Simulation summary

Compound  Case  Functional  Remark  Static dielectric constant in the c-plane, strain-clamped  Clamped static relative permittivity along the c axis
wurtzite AlN with Zn on 8.33% of the cation sites and Zr on 8.33% of the cation sites  stress-free, one quasi-random Al40Zn4Zr4N48 cell  DFT (PBEsol)  -  9.39  12.59
zinc- and zirconium-codoped wurtzite Al0.75Sc0.25N, with 4.17% and 4.17% of cation sites occupied, respectively  σ = 0, single SQS configuration, Al32Sc12Zr2Zn2N48  r2SCAN+rVV10  -  9.57  12.95
wurtzite GaN containing 6.25 at.% boron relative to total cations  σ = 0, single SQS configuration, Ga45B3N48  DFT (PBEsol)  not checked against measurements  10.22  11.31
wurtzite AlN with In on 4.17% of the cation sites and Gd on 4.17% of the cation sites  stress-free, one quasi-random Al44In2Gd2N48 cell  DFT (PBEsol)  -  8.84  10.50
lithium- and niobium-codoped wurtzite GaN, with 12.5% and 12.5% of cation sites occupied, respectively  σ = 0, single SQS configuration, Ga36Li6Nb6N48  HSE06 hybrid DFT  not checked against measurements  11.70  24.49
wurtzite GaN containing 8.33 at.% lanthanum relative to total cations  (0001)-oriented film at 0% biaxial strain, single Ga44La4N48 special quasirandom structure  DFT (PBEsol)  not checked against measurements  11.77  13.23
zinc- and silicon-codoped wurtzite AlN, with 8.33% and 8.33% of cation sites occupied, respectively  σ = 0, single SQS configuration, Al40Zn4Si4N48  r2SCAN meta-GGA  -  8.16  9.57
wurtzite Al0.67Sc0.33N with La on 8.33% of the cation sites  (0001) film at -1% biaxial strain, one quasi-random Al28Sc16La4N48 cell  DFT (PBEsol)  not checked against measurements  11.89  15.63
wurtzite Al0.67Sc0.33N containing 8.33 at.% yttrium relative to total cations  (0001)-oriented film at 0% biaxial strain, single Al28Sc16Y4N48 special quasirandom structure  r2SCAN meta-GGA  not checked against measurements  10.13  13.94
wurtzite Al0.67Sc0.33N with In on 12.5% of the cation sites  stress-free, one quasi-random Al26Sc16In6N48 cell  r2SCAN+rVV10  -  9.83  13.25
zinc- and hafnium-codoped wurtzite GaN, with 16.7% and 16.7% of cation sites occupied, respectively  (0001)-oriented film at +2% biaxial strain, single Ga32Zn8Hf8N48 special quasirandom structure  r2SCAN meta-GGA  not checked against measurements  11.41  15.02
wurtzite ZnO containing 25 at.% magnesium relative to total cations  σ = 0, single SQS configuration, Zn36Mg12O48  HSE06 hybrid DFT  not checked against measurements  7.30  8.29